Computed values

* CsTl2CrTe3 (P1): r²SCAN D_calc 6.28 g/cm3, E_hull (compound itself excluded from the hull) 33 meV/atom, cohesive energy 2.75 eV per atom
* P2S8 (P1): r²SCAN+D4 D_calc 2.18 g/cm3, E_hull (compound itself excluded from the hull) 87 meV/atom
* Y2LuO4Br (Cmcm, no. 63): PBEsol D_calc 6.23 g/cm3
* Hf2BaRaO6 (Fm-3m, no. 225): r²SCAN D_calc 9.16 g/cm3, E_hull (compound itself excluded from the hull) 2 meV/atom, cohesive energy 6.94 eV per atom
* In5Sc (Fmmm, no. 69): r²SCAN D_calc 7.11 g/cm3, cohesive energy 2.93 eV per atom, total density of states (TDOS) at EF 0.44 per eV per atom
* NiCo7 (Im-3m, no. 229): r²SCAN D_calc 8.94 g/cm3, E_hull (compound itself excluded from the hull) 19 meV/atom, cohesive energy 4.71 eV per atom, total density of states (TDOS) at EF 0.83 per eV per atom
* alpha-CrSr2O4: r²SCAN+U D_calc 5.29 g/cm3
* AlCo4Fe3 (P4/mmm, no. 123): r²SCAN D_calc 7.81 g/cm3, E_hull (compound itself excluded from the hull) -2 meV/atom, cohesive energy 4.87 eV per atom, total density of states (TDOS) at EF 0.18 per eV per atom
* AlCaNaF6 (P-6c2, no. 188): r²SCAN D_calc 2.94 g/cm3, cohesive energy 5.12 eV per atom
* Rb6OBr2 (Fm-3m, no. 225): r²SCAN+rVV10 D_calc 2.99 g/cm3, E_hull (compound itself excluded from the hull) 141 meV/atom, cohesive energy 2.33 eV per atom
* double perovskite WMgSr2O6 (I4/m, no. 87): r²SCAN D_calc 6.44 g/cm3, E_hull (compound itself excluded from the hull) -55 meV/atom, cohesive energy 6.05 eV per atom
* Al6Co3Ce (Pmma, no. 51): r²SCAN D_calc 5.26 g/cm3, E_hull (compound itself excluded from the hull) 75 meV/atom, cohesive energy 4.40 eV per atom, total density of states (TDOS) at EF 0.64 per eV per atom
* U2ON (Fm-3m, no. 225), no spin: r²SCAN D_calc 15.79 g/cm3, cohesive energy 5.60 eV per atom, total density of states (TDOS) at EF 3.449 per eV per atom
* ordered Rb0.5Li0.5AuTe (Cmme, no. 67): r²SCAN+rVV10 D_calc 6.80 g/cm3, E_hull (compound itself excluded from the hull) 24 meV/atom, cohesive energy 3.14 eV per atom
* BeIr5TaP (P4/mmm, no. 123): r²SCAN D_calc 18.51 g/cm3, E_hull (compound itself excluded from the hull) 78 meV/atom, cohesive energy 6.95 eV per atom, total density of states (TDOS) at EF 0.34 per eV per atom
* Co21Re2B6 (Fm-3m, no. 225): r²SCAN D_calc 9.95 g/cm3, E_hull (compound itself excluded from the hull) 34 meV/atom, cohesive energy 5.32 eV per atom, total density of states (TDOS) at EF 0.95 per eV per atom